half-Heusler MnNiAs
functional: r²SCAN
volume: 14.7 Å^3/atom

Ni₃Cu₂P₈(100) surface in P1̄, #2, spin-restricted
functional: r²SCAN
remark: perhaps lowered by a distortion
surface energy: 0.32 J m⁻²

pentaniobium trisilicide in I4/mcm, #140
functional: r²SCAN
r2SCAN pairing gap variation over the Fermi surface, with spin-orbit correction if any: 28 %
clean-limit λL (r2SCAN, SOC-corrected where applicable): 80 nm
coherence length ξ of the defect-free superconductor from r2SCAN, with any correction for spin-orbit interaction: 218 nm
λ⟨ω²⟩ (r2SCAN, with any SOC correction): 302 meV²
r2SCAN logarithmically averaged phonon energy ħω_log, with the spin-orbit coupling correction if any: 21.8 meV

Zr₂ZnIn₃ in Cmmm, #65
functional: r²SCAN
volume: 20.8 Å^3/atom

Rb4Zn6Ga4SnBi8Sb4 in I-42m, temperature: 300
functional: Boltzmann equation in PET-MAD, on a structure that the potential relaxed and DFT didn't
average κL at room temperature (MLIP, BTE): 0.74 W/m·K
MLIP-BTE lattice thermal conductivity κL in the best-conducting direction at room temperature: 0.83 W/m·K
lattice thermal conductivity along the least conductive direction at room temperature (BTE, machine-learned potential): 0.69 W/m·K
max/min LTC anisotropy at room temperature (MLIP-BTE): 1.20
average lattice thermal conductivity without isotope scattering at room temperature from the Boltzmann transport equation with a machine-learned interatomic potential: 0.74 W/m·K
avg. phonon linewidth/frequency (300 K, BTE, ML potential): 3.04 %

Cs₃AsTe₃ in P2₁/m, #11
functional: HSE
calculated Eg: 1.36 eV

tetragonal platinum(II) sulfide(102) surface
functional: r²SCAN
remark: may be polar
surface energy: 1.19 J m⁻²

TlIn₃Te₃ in Pnnm, #58, temperature: 300
functional: r2SCAN+rVV10
c-axis lattice thermal conductivity at room temperature from the Boltzmann transport equation with r2SCAN: 0.91 W/m·K

zincblende aluminum arsenide
functional: r²SCAN
calculated Eg: 1.81 eV
measured: band gap = 2.16 eV (cubic, indirect)

Ca2YC6 in C2/m
functional: r²SCAN
volume: 15.0 Å^3/atom

MgAl₂ in P4/nmm, #129
functional: r2SCAN+rVV10
magnetic moment: 0.00 Bohr magnetons per atom

CmVO4 in I41/a
functional: Boltzmann equation in r2SCAN+U
coherence fraction κC/κL at room temperature (r2SCAN+U, BTE): 4.89 %
mean fractional phonon linewidth ⟨Γ/ω⟩ at room temperature from r²SCAN+U: 1.8 %

Pb4Zr3TiO12 in Pm
functional: HSE
static εr: 64.1
measured: PbZr0.75Ti0.25O3 (alloy): static permittivity = 380 (ceramic, doped with 1 mol% Nb2O5)

HfTa₂Nb₅ in R3m, #160
functional: r²SCAN
bulk modulus B0: 169 GPa

Pt3GeO8 in P2/m
functional: HSE
magnetic moment: 0.00 Bohr magnetons per atom

Tl₅VO₅ in P1, #1, spin-restricted
functional: r2SCAN+rVV10
volume: 20.0 Å^3/atom

Ba₂ZnN₂ in I4/mmm, #139
functional: HSE
magnetic moment: 0.00 Bohr magnetons per atom

HgB₂S₂ in P3̄m1, #164
functional: r2SCAN+rVV10
bulk modulus B0: 54 GPa

BaSrHgSn in F4̄3m, #216
functional: AMSET without the carriers' screening of phonons (r2SCAN's bands fitted to HSE06's, with spin-orbit coupling)
S (AMSET, p = 10¹⁹ cm⁻³, T = 300 K): 340 μV/K
polar optical phonon scattering rate of holes in the pure crystal at room temperature: 13.0 per ps
relative contribution of polar optical phonons to hole scattering in the pure crystal at room temperature: 81 %

NiIr2Sn3 in P-6m2
functional: r²SCAN
volume: 17.8 Å^3/atom

Cu2CdSiTeS3 in Cm
functional: HSE
volume: 21.4 Å^3/atom

HfVSi in P4/nmm, #129
functional: r²SCAN
calculated Eg: 0.00 eV

Ta₆O(130) surface in Fddd, #70
functional: r²SCAN
electron work function: 4.39 eV

Li₂BaMo₂O₈ in C2/c, #15, temperature: 300
functional: Boltzmann equation in the hybrid HSE06
average lattice thermal conductivity at room temperature (HSE06): 1.73 W/m·K
lattice contribution to the thermal conductivity at room temperature, minimized over direction (Boltzmann equation, HSE06 hybrid functional): 1.47 W/m·K
κL,max/κL,min at room temperature (HSE06, BTE): 1.46
HSE06-BTE average phonon linewidth normalized by frequency at room temperature: 3.34 %
relative weight of the Wigner coherence term in κ_lat at room temperature (BTE with the HSE06 hybrid functional): 16.51 %

Rb2Ba2FeNb3O12 in R3m
functional: r2SCAN+U
maximum magnetic moment on an individual atom: 4.05 μ_B
spontaneous magnetization: 0.00 T
magnetic energy difference ΔE = E_other − EFM (lowest-energy other order): -19 meV per magnetic atom

CaHf₂O₅ in P2₁/c, #14, spin-restricted
functional: HSE
formation enthalpy: -3.42 eV/atom

YSbO₄ in P1̄, #2
functional: r²SCAN
calculated Eg: 3.32 eV

theta-aluminum fluoride
functional: r²SCAN
remark: without LO-TO splitting
highest Γ-point phonon frequency: 790 cm^-1

Be₅Si₃ in Cmcm, #63
functional: r²SCAN
magnetic moment: 0.00 Bohr magnetons per atom

Li₄Ta₂O₇ in P1̄, #2
functional: HSE06, on the structure from r2SCAN
electronic contribution to the relative permittivity at the HSE06 level: 3.49

Cs₂TlAs₇ in P2₁2₁2₁, #19, temperature: 300
functional: Boltzmann equation in r2SCAN+rVV10
remark: relaxed again to an a axis 11% longer than its try's
lattice thermal conductivity (κxx + κyy + κzz)/3 at room temperature (r2SCAN, BTE): 0.20 W/m·K
300 K lattice thermal conductivity (LTC) in the lowest-κ direction from r2SCAN Boltzmann transport calculations: 0.17 W/m·K
ratio of maximum to minimum directional lattice thermal conductivity at room temperature from the Boltzmann transport equation with the r2SCAN functional: 1.29
mean relative phonon linewidth at room temperature (dispersion-corrected r2SCAN): 5.4 %
relative coherence contribution to the lattice thermal conductivity at room temperature (dispersion-corrected r2SCAN): 50 %

Nd₃Ni₂Ta₃O₁₄ in C2, #5
functional: r2SCAN+U
volume: 12.8 Å^3/atom